crystal & space group & case & functional & remark & result \\
\hline
wurtzite AlN & P63mc & vacancy of Al, charge -2, spin 1/2, about Cs symmetry, nucleus: N with 3 Al at 1.79 to 1.80 Å, 3.48 Å from the atom with the most spin, mean of 2 alike & r2SCAN on HSE06 geometries & - & CQ(¹⁴N) -0.40 MHz; ∫(ρ↑ − ρ↓) dV over the atom's Voronoi cell 0.052 electrons \\
reactant complex of the gas-phase ligand exchange Ni(CH2CHCH2)Cp + AlH3 → NiH(CH2CHCH2) + AlH2Cp & - & in the singlet electronic state & ωB97X-D3(BJ) & - & entropy relative to the separated reactants at 298 K and 1 bar -154.1 J/(mol K); bond length d_Ni–Al of the additional bond between the two reacting species 2.79 angstrom; Mayer bond order of the extra nickel–aluminum bond connecting the two reactant fragments 0.16; Hirshfeld fragment charge (first reactant) 0.26 e \\
tungstenite (tungsten disulfide) & P6_3/mmc & Ru_{i}, using elemental reference phases for the atomic chemical potentials & HSE06 & a lower state may be missing; a hybrid suits this metal reservoir poorly; not checked against measurements & E_form (EF at midgap) 3.07 eV; favored charge state for the Fermi level at the gap center 0.00 e; defect formation energy at the valence band maximum (q = +2) 2.29 eV; defect formation energy at the valence band maximum (q = +1) 2.58 eV; defect formation energy at the valence band maximum (q = 0) 3.07 eV; defect formation energy at the valence band maximum (q = -1) 4.03 eV \\
electron-induced cleavage of a free CF3SF5 molecule into neutral SF5, the CF3⁺ fragment ion and 2 outgoing electrons & - & parent molecule: trifluoromethylsulfur pentafluoride & ωB97M-V//ωB97X-D3(BJ) & not checked against measurements & thermochemical reaction threshold ΔE(0 K) 11.72 eV \\
BiPh3 adsorbed on hydroxylated α-Al2O3(0001), with 15.3 bridging OH per nm² & - & intact molecule, surface coverage 0.73 nm^-2 & RPBE-D3//r2SCAN+rVV10 & not checked against measurements & adsorption energy E_ads (negative = exothermic) -1.29 eV \\
amorphous In-Ga-Zn-O (In:Ga:Zn = 1:3:6) & - & Zn atom (bonded to 4 O; 3.70 Å from the defect) at interstitial H (charge -1; as a hydroxyl; nearest metals Zn at 2.4 Å, Zn at 2.5 Å, Zn at 2.6 Å, Ga at 2.6 Å and Zn at 3.0 Å) & LAK on r2SCAN geometries & such values missed their lab check; a learned potential made the glass; metals trap two of the electrons, and in HSE06 such forms are almost never as stable as charge +1; includes a lasting rearrangement of the glass & zinc-67 quadrupolar coupling C_Q -14.2 MHz \\
amorphous HfO2 film with Ti3AlC(001) top and bottom electrodes & - & Ti atom (bonded to 1 O at 1.95 Å, 1 C at 2.06 Å and 4 Al at 2.79 to 3.04 Å; in the electrode's outer plane) in a stack & r2SCAN ΔSCF & atoms' shifts narrowly missed their lab check; one small model of the interface; the stack's own moments are left out & binding energy of the titanium 2p3/2 core level from the Fermi energy, calibrated using one experimental line 454.54 eV; EB(Ti 2p) − mean EB(Ti 2p, electrode interior) 0.32 eV \\
NH2- and NH-covered beta-phase Si3N4(0001) (6.0 and 6.0 per nm², respectively) & - & O atom (in C10H14IrO4; bonded to C and Ir; one of 4 alike) of the adsorbed product of the step N-H* + Ir(acac)3 → N-Ir(acac)2* + Hacac, adsorbed at a surface density of 0.67 × 10¹⁴ per cm² & PBEsol ΔSCF on r2SCAN+rVV10 geometries & not checked against measurements; the product may have lower forms; less sure, as electrons probably drifted into a level that the hole pulls down & core-level O 1s binding-energy shift (relative to O bonded to C and Ir in gaseous Ir(acac)3) -0.99 eV \\
vacuum-separated HfO2 (001) slab containing 4 cation planes and constructed from the non-centrosymmetric orthorhombic structure (space group Pca2_1) & - & P along c, adsorption of 1 OH⁻ on the P+ surface and 1 H⁺ on the P− surface per 26 Å² & PBEsol on r2SCAN+rVV10 geometries & not checked against measurements & surface formation energy (mean of both faces, relative to the crystal and free H2O at 0 K) 1.25 J m⁻²; relative energy ΔE taking the bulk m-phase (P21/c) and isolated H2O at 0 K as zero 571.8 meV per cation; energy of the parent bulk crystal relative to the bulk monoclinic (P21/c) phase 60.0 meV per cation \\
a 3-layer stack of WSi2N4 in AbBcBbA BaAcAaB AbBcBbA stacking & - & sites lettered from the bottom, anions in capitals & rev-vdW-DF2 with spin-orbit coupling & not checked against measurements & vacuum-aligned VBM at Γ (upper-side vacuum) -5.295 eV; VBM weight on layer 1 from the bottom 22 %; VBM weight on layer 2 from the bottom 57 %; VBM weight on layer 3 from the bottom 22 %; K-point conduction-band minimum (CBM) measured from the upper-surface vacuum level -3.319 eV; contribution of layer 1 from the bottom to the conduction band minimum 33 % \\
amorphous In-Ga-Zn oxide (In:Ga:Zn = 2:2:1) & - & O atom (bonded to 2 In, 1 Ga and 1 Zn; 3.62 Å from the defect) at interstitial H (charge -1; as a hydroxyl; nearest metals Zn at 2.3 Å, Ga at 2.4 Å, Ga at 2.4 Å, In at 2.8 Å and In at 2.9 Å) & LAK on r2SCAN geometries & such values missed their lab check; a learned potential made the glass; it may ionize in a larger cell; metals trap two of the electrons, and in HSE06 such forms are almost never as stable as charge +1 & ¹⁷O quadrupolar coupling constant C_Q 3.13 MHz \\
ordered Hf0.5Zr0.5O2 & Pc & Fe_{Hf}, polar orthorhombic phase, Hf and Zr in alternate (001) planes, charge -1, spin 5/2, about C1 symmetry, nucleus: Zr with 7 O at 2.02 to 2.29 Å, 3.59 Å from the atom with the most spin & HSE06 & hardly checked against measurements for such a metal; the isotropic part is numerically unsure by about 3 MHz; the isotropic part lacks core polarization & a_iso(⁹¹Zr) -1.39 MHz \\
single Ga_Si defect 1.5 Å beneath the Si-terminated CoSi2(111) surface & - & - & rev-vdW-DF2 & - & height h of Ga above the top atoms of the bare surface -1.45 angstrom; Ga off-centering distance 0.01 angstrom; distance from the gallium atom to its nearest cobalt neighbor 2.37 angstrom; distance from the gallium atom to its nearest silicon neighbor 2.66 angstrom; atoms-in-molecules (AIM) charge of gallium 0.42 e; maximum relaxation distance of any host atom 0.07 angstrom \\
gaseous SnF4(NH3) & - & name: amminetetrafluorotin & ωB97M-V without VV10//ωB97X-D3(BJ) & - & electric dipole moment 6.68 D \\
isolated In⁰–La⁰ atom pair & - & positive sign corresponds to δ+ on La, lowest electronic state obtained & scalar-relativistic r2SCAN & - & dipole moment at a separation of 2.4 Å 2.17 D; dipole moment at a separation of 2.6 Å 3.22 D; dipole moment at a separation of 2.8 Å 3.60 D \\
amorphous Ga2O3 & - & Ga atom (bonded to 6 O; to 5 O without the defect; 3.56 Å from the defect) at interstitial H (charge -1; as a hydroxyl; nearest metals Ga at 2.4 Å, Ga at 2.4 Å, Ga at 2.8 Å, Ga at 3.2 Å and Ga at 3.4 Å) & r2SCAN & such values missed their lab check; a learned potential made the glass; metals trap two of the electrons, and in HSE06 such forms are almost never as stable as charge +1; includes a lasting rearrangement of the glass & ⁷¹Ga C_Q 6.8 MHz; asymmetry parameter of the nuclear quadrupole interaction 0.88 \\
intermediate of the gas-phase reaction Ru(C2H5)Cp(CO)2 + Si(NH2)4 → Ru(NH2)Cp(CO)2 + Si(NH2)3(CH2CH3) & - & singlet, with both the old and the new bonds, off the path; second reactant: a molecular model of an amino group; surface modeled: silicon nitride & ωB97M-V//ωB97X-D3(BJ) & not checked against measurements & ΔH(298 K) relative to separated reactants 151.9 kJ/mol \\
wurtzite GaN(0001) capacitor with short-circuited Mo(110) electrodes & - & single-domain slab with 8 cation planes, bcc molybdenum strained to fit it, atomically abrupt interfaces & r2SCAN+rVV10 & the same calculation in HSE06 missed its lab check; a band edge is near the Fermi level in r2SCAN+rVV10, so carriers may spill into the film; in GaN, electron barriers came out too high and hole barriers too low & Schottky barrier for electrons ΦBn (P away from the contact) 0.21 eV; electron barrier Φe at the interface with positive bound polarization charge 1.36 eV; Φp (P pointing away from the interface) 2.09 eV; hole Schottky barrier height with polarization pointing toward the interface 0.94 eV \\
reduced-density amorphous InGaZnO4 (ρ = 5.24 g cm⁻³) & - & In atom (bonded to 5 O; to 6 O without the defect; 2.31 Å from the defect) at an O vacancy (charge +2; the missing O was bonded to 2 In, 1 Ga and 1 Zn; nearest metals Zn at 1.9 Å, Ga at 2.0 Å, In at 2.3 Å, In at 3.1 Å and In at 3.6 Å) & r2SCAN & such values missed their lab check, which had only other elements; a learned potential made the glass; includes a lasting rearrangement of the glass & ¹¹⁵In nuclear quadrupole coupling constant (C_Q) 285 MHz; asymmetry parameter of the nuclear quadrupole interaction 0.82 \\
C54 TiGe2 & Fddd & with a the shortest axis and c the longest & PBEsol & not checked against measurements & specific Sharvin conductance, (001) plane 0.481 ×10¹⁵ S/m²; specific Sharvin conductance, (100) plane 0.588 ×10¹⁵ S/m²; specific Sharvin conductance, (010) plane 0.514 ×10¹⁵ S/m²; specific Sharvin conductance, (110) plane 0.567 ×10¹⁵ S/m²; specific Sharvin conductance, (101) plane 0.557 ×10¹⁵ S/m²; specific Sharvin conductance, (011) plane 0.540 ×10¹⁵ S/m² \\
H at an interstitial site in amorphous In-Ga-Zn oxide (In:Ga:Zn = 1:3:2 at. ratio) & - & S3 (168-atom structural model) & HSE06 + transition-state theory with r2SCAN prefactors & a learned potential made the glass; the activation energy is too high, to judge by measurements & activation energy of the defect diffusion coefficient, charge +1, 100–400 °C 1.70 eV; log10 D0 (cm²/s), q = +1, 100–400 °C -1.5 \\
amorphous In-Ga-Zn oxide (In:Ga:Zn = 1:1:4) & - & In atom (neighbours O at 2.16, 2.16, 2.20, 2.22, 2.23 and 2.31 Å; nearest metal Zn at 3.05 Å; 5.56 Å from the defect) at an O vacancy (charge +1; the missing O was bonded to 4 Zn; nearest metals Zn at 2.0 Å, Zn at 2.1 Å, Zn at 2.2 Å, Zn at 3.2 Å and Zn at 3.3 Å) & r2SCAN & a learned potential made the glass; this form is never the stable one in HSE06 & Ns↑ − Ns↓ in the atom's PAW sphere 0.003 electrons; l = 1 projected spin population in the atom's PAW augmentation sphere 0.001 electrons; d-orbital spin population in the atom's PAW sphere 0.001 electrons \\
clean RuAl(110) & - & surface Al atom (bonded to 6 Ru and 3 Al, and to S of the adsorbate; level with the adsorbate-free surface's top heavy atom) beside adsorbed atomic S, adsorbed at a surface density of 1.00 × 10¹⁴ per cm² & RPBE ΔSCF on r2SCAN+rVV10 geometries & its lab check passed, but had no case like this; its calibration, in a metal, may not carry over & binding energy Eb of the aluminum 2p3/2 level with respect to the Fermi energy after calibration to one experimental line 72.25 eV \\
amorphous In-Ga-Zn-O (In:Ga:Zn = 10:1:1) & - & Ga atom (neighbours O at 1.80, 1.83 and 1.87 Å; nearest metal Zn at 3.13 Å; 1.9 Å from the defect) with the most spin in its sphere at an O vacancy (charge +1; the missing O was bonded to 3 In and 1 Ga; nearest metals Ga at 1.9 Å, In at 2.3 Å, In at 2.5 Å, In at 2.8 Å and In at 3.5 Å) & HSE06 on r2SCAN geometries & a learned potential made the glass; this form is never the stable one in HSE06 & Ns↑ − Ns↓ in the atom's PAW sphere 0.070 electrons; l = 1 projected spin population in the atom's PAW augmentation sphere 0.092 electrons; d-orbital spin population in the atom's PAW sphere 0.009 electrons \\